Simulation summary

1. La/F co-substituted polar orthorhombic HfO₂, La at 12.5% of the cation sublattice and F at 6.25% of the anion sublattice, zero external stress, one special quasi-random Hf₂₈La₄O₆₀F₄ cell, domain-wall-free switching with interchange of the spacer and polar layers: r2SCAN meta-GGA (remark: not checked against measurements; another path to the same state is lower) transition-state energy for polarization switching, relative to the initial polar state 71.9 meV per formula unit
2. polar orthorhombic (Pca21) Hf0.5Zr0.5O2 with Ba on 3.12% of the cation sites and compensating vacancies on 1.56% of the O sites, stress-free, one quasi-random Zr16Hf15BaO63 cell, uniform polarization reversal with oxygen crossing the cation planes, through Pbcm: DFT (PBEsol) (remark: not checked against measurements) transition-state energy for polarization switching, relative to the initial polar state 144.2 meV per formula unit, reaction energy of polarization switching, E_final − E_initial, without dopant rearrangement 0.6 meV per formula unit, spontaneous polarisation along c, taken as half the switched charge 64.1 μC/cm²
3. wurtzite Al0.75Sc0.25N with Si on 6.25% of the cation sites and compensating vacancies on 2.08% of the cation sites, stress-free, one quasi-random Al32Sc12Si3N48 cell, uniform polarization reversal through the layered hexagonal structure: r2SCAN meta-GGA (remark: not checked against measurements) transition-state energy for polarization switching, relative to the initial polar state 148.1 meV per formula unit, reaction energy of polarization switching, E_final − E_initial, without dopant rearrangement -0.6 meV per formula unit, spontaneous polarisation along c, taken as half the switched charge 117.0 μC/cm²
4. wurtzite Al0.67Sc0.33N with Be on 2.08% of the cation sites and O on 2.08% of the anion sites, stress-free, one quasi-random Al31Sc16BeN47O cell, lowest unconstrained path found for polarization reversal in 48 formula units: r2SCAN meta-GGA (remark: not checked against measurements) transition-state energy for polarization switching, relative to the initial polar state 62.8 meV per formula unit
5. Mg-doped wurtzite ZnO with Mg on 33.3% of cation sites, (0001) thin film, +2% epitaxial strain, one Zn₃₂Mg₁₆O₄₈ SQS supercell, lowest unconstrained path found for ferroelectric switching of 48 f.u.: DFT-LDA (remark: not checked against measurements) transition-state energy for polarization switching, relative to the initial polar state 52.0 meV per formula unit
6. wurtzite AlN doped with In (25% of all cation sites), with the dopants restricted to alternating c-planes, unstressed, Al₃₆In₁₂N₄₈ simulation cell, polarization switching of 48 f.u. along the lowest unconstrained path identified: HSE06 on r²SCAN+rVV10 geometries (remark: not checked against measurements) transition-state energy for polarization switching, relative to the initial polar state 99.7 meV per formula unit
7. Ce-doped o-ZrO₂ (Pca2₁) at 6.25% of the cation sites, with the dopants layered in successive adjacent cation planes perpendicular to b, stress-free Zr₃₀Ce₂O₆₄ supercell, uniform polarization switching with interchange of the polar and nonpolar layers: DFT-LDA (remark: not checked against measurements) transition-state energy for polarization switching, relative to the initial polar state 28.7 meV per formula unit, reaction energy of polarization switching, E_final − E_initial, without dopant rearrangement -0.2 meV per formula unit, spontaneous polarisation along c, taken as half the switched charge 53.5 μC/cm²
8. wurtzite GaN with Lu on 4.17% of the cation sites, stress-free, one quasi-random Ga46Lu2N48 cell, uniform polarization reversal through the layered hexagonal structure: r²SCAN+rVV10 (remark: not checked against measurements) transition-state energy for polarization switching, relative to the initial polar state 454.3 meV per formula unit, reaction energy of polarization switching, E_final − E_initial, without dopant rearrangement 0.0 meV per formula unit, spontaneous polarisation along c, taken as half the switched charge 131.8 μC/cm²
9. vacancy-compensated Gd-doped Pca2₁ Hf₀.₅Zr₀.₅O₂, Gd on 6.25% of cation sites and vacancies on 1.56% of O sites, ε = -2% (biaxial), (001) film, Hf₁₅Zr₁₅Gd₂O₆₃ SQS supercell, uniform P reversal, spacer and polar layers trading places: HSE06 on r²SCAN+rVV10 geometries (remark: not checked against measurements) transition-state energy for polarization switching, relative to the initial polar state 48.7 meV per formula unit
10. wurtzite AlN with Ti on 4.17% of the cation sites and C on 4.17% of the anion sites, stress-free, one Al₄₆Ti₂C₂N₄₆ SQS, most favourable unconstrained ferroelectric reversal path identified in a cell of 48 f.u.: HSE06 on r²SCAN+rVV10 geometries (remark: not checked against measurements) transition-state energy for polarization switching, relative to the initial polar state 87.7 meV per formula unit
11. B-doped wurtzite AlN with B on 20.8% of cation sites, zero pressure, single Al₃₈B₁₀N₄₈ SQS realization, uniform (no nucleation or domain walls) switching through the layered hexagonal structure: r2SCAN meta-GGA (remark: not checked against measurements) transition-state energy for polarization switching, relative to the initial polar state 319.7 meV per formula unit, reaction energy of polarization switching, E_final − E_initial, without dopant rearrangement 0.9 meV per formula unit
12. vacancy-compensated Gd-doped Pca2₁ ZrO₂, Gd on 6.25% of cation sites and vacancies on 1.56% of O sites, ε = -1% (biaxial), (001) film, Zr₃₀Gd₂O₆₃ SQS supercell, uniform P reversal along the tetragonal-mediated path: HSE06 on r²SCAN+rVV10 geometries (remark: not checked against measurements) transition-state energy for polarization switching, relative to the initial polar state 27.6 meV per formula unit
13. Gd-doped wurtzite Al₀.₇₅Sc₀.₂₅N with Gd on 8.33% of cation sites, stress-free, one Al₃₂Sc₁₂Gd₄N₄₈ SQS, most favourable unconstrained ferroelectric reversal path identified in a cell of 48 f.u.: HSE06 on r²SCAN+rVV10 geometries (remark: not checked against measurements) transition-state energy for polarization switching, relative to the initial polar state 60.6 meV per formula unit
14. polar orthorhombic (Pca21) Hf₀.₅Zr₀.₅O₂ with Ga on 6.25% of the cation sites and Ta on 6.25% of the cation sites, zero pressure, single Hf₁₄Zr₁₄Ga₂Ta₂O₆₄ SQS realization, uniform (no nucleation or domain walls) switching through the tetragonal phase: r²SCAN+rVV10 (remark: not checked against measurements) transition-state energy for polarization switching, relative to the initial polar state 38.0 meV per formula unit, reaction energy of polarization switching, E_final − E_initial, without dopant rearrangement 2.5 meV per formula unit, spontaneous polarisation along c, taken as half the switched charge 49.7 μC/cm²
15. wurtzite GaN with Zn on 25% of the cation sites and Hf on 25% of the cation sites, stress-free, one quasi-random Ga24Zn12Hf12N48 cell, lowest unconstrained path found for polarization reversal in 48 formula units: DFT (PBEsol) (remark: not checked against measurements) transition-state energy for polarization switching, relative to the initial polar state 71.3 meV per formula unit
16. polar Pca2₁ phase of Hf₀.₅Zr₀.₅O₂ with 6.25 cat.% Ge, (001) thin film, -1% epitaxial strain, one Hf₁₅Zr₁₅Ge₂O₆₄ SQS supercell, lowest unconstrained path found for ferroelectric switching of 32 f.u.: r2SCAN meta-GGA (remark: not checked against measurements) transition-state energy for polarization switching, relative to the initial polar state 18.7 meV per formula unit
17. wurtzite AlN, (0001) film at +3% biaxial strain, uniform polarization reversal through the layered hexagonal structure: DFT-LDA (remark: not checked against measurements) transition-state energy for polarization switching, relative to the initial polar state 182.8 meV per formula unit
18. B-doped wurtzite GaN with B on 16.7% of cation sites, (0001) thin film, +2% epitaxial strain, one Ga₄₀B₈N₄₈ SQS supercell, lowest unconstrained path found for ferroelectric switching of 48 f.u.: DFT (PBEsol) (remark: not checked against measurements) transition-state energy for polarization switching, relative to the initial polar state 95.2 meV per formula unit
19. Lu-doped wurtzite AlN with Lu on 8.33% of cation sites, (0001) thin film, +2% epitaxial strain, one Al₄₄Lu₄N₄₈ SQS supercell, lowest unconstrained path found for ferroelectric switching of 48 f.u.: r2SCAN meta-GGA (remark: not checked against measurements) transition-state energy for polarization switching, relative to the initial polar state 68.5 meV per formula unit
20. polar Pca2₁ phase of Hf₀.₅Zr₀.₅O₂ with 6.25 cat.% Ti, (001) film with εxx = εyy = -3% in the film plane, one Hf₁₅Zr₁₅Ti₂O₆₄ SQS supercell, homogeneous reversal via space group Pbcm, O atoms traversing the cation planes: DFT (PBEsol) (remark: not checked against measurements) transition-state energy for polarization switching, relative to the initial polar state 96.1 meV per formula unit, reaction energy of polarization switching, E_final − E_initial, without dopant rearrangement 0.4 meV per formula unit, spontaneous polarisation along c, taken as half the switched charge 64.5 μC/cm²
21. polar Pca2₁ phase of Hf₀.₂₅Zr₀.₇₅O₂ with 3.12 cat.% Ce, unstressed, one Zr₂₄Hf₇CeO₆₄ SQS, uniform polarization inversion, SA-type oxygen displacement across the cation planes, Pbcm structure on the path: r2SCAN meta-GGA (remark: not checked against measurements) transition-state energy for polarization switching, relative to the initial polar state 149.3 meV per formula unit, reaction energy of polarization switching, E_final − E_initial, without dopant rearrangement -0.2 meV per formula unit, spontaneous polarisation along c, taken as half the switched charge 68.8 μC/cm²
22. wurtzite GaN with B on 8.33% of the cation sites, stress-free, one quasi-random Ga44B4N48 cell, uniform polarization reversal through the layered hexagonal structure: DFT-LDA (remark: not checked against measurements) transition-state energy for polarization switching, relative to the initial polar state 445.3 meV per formula unit, reaction energy of polarization switching, E_final − E_initial, without dopant rearrangement 0.0 meV per formula unit
23. Pca2_1 ZrO₂:Ta with 12.5% Ta and 3.12% charge-compensating vacancies, both on the cation sublattice, stress-free, one Zr₂₇Ta₄O₆₄ SQS, most favourable unconstrained ferroelectric reversal path identified in a cell of 32 f.u.: r²SCAN+rVV10 (remark: not checked against measurements) transition-state energy for polarization switching, relative to the initial polar state 29.6 meV per formula unit
24. polar Pca2₁ phase of HfO₂ with 12.5 cat.% Ti, zero external stress, one special quasi-random Hf₂₈Ti₄O₆₄ cell, domain-wall-free switching with interchange of the spacer and polar layers: r²SCAN+rVV10 (remark: not checked against measurements) transition-state energy for polarization switching, relative to the initial polar state 51.8 meV per formula unit, reaction energy of polarization switching, E_final − E_initial, without dopant rearrangement -0.3 meV per formula unit, spontaneous polarisation along c, taken as half the switched charge 54.0 μC/cm²